Computed values

NiB (space group Cmcm), +4.5% shear strain between [100] and [010] / MVS / calculated band gap: 0.0 eV [lab value: unstrained NiB (Cmcm): band gap = 0 eV (metallic, no gap)]
tetragonal Au2 Nb2 V1 (space group I4/mmm, no. 139) / LAK / calculated band gap: 0.0 eV
cubic Co2 Sc1 Sn1 (space group Fm-3m, no. 225), +3% (001) biaxial strain, out-of-plane dimension fixed / r2SCAN meta-GGA / calculated band gap: 0.0 eV
Cd4HgZnTe6 (space group P3m1) / RS-DDH / calculated band gap: 1.0 eV
orthorhombic In2 Rh1 (space group Cmc2_1, no. 36), uniaxially strained by +3% along [001], zero transverse strain / HSE06 hybrid DFT / calculated band gap: 0.0 eV
monoclinic ordered Sc0.5Al0.5N (space group C2/m, no. 12), -1% uniaxial deformation along [100] / B3PW91 / calculated band gap: 2.3 eV
hexagonal As1 La1 Sb1 (space group P-6m2, no. 187) / HSE06 hybrid DFT / calculated band gap: 0.0 eV
trigonal Ga1 H1 K1 P1 (space group P3m1, no. 156) / rMS-RPBEl / calculated band gap: 2.0 eV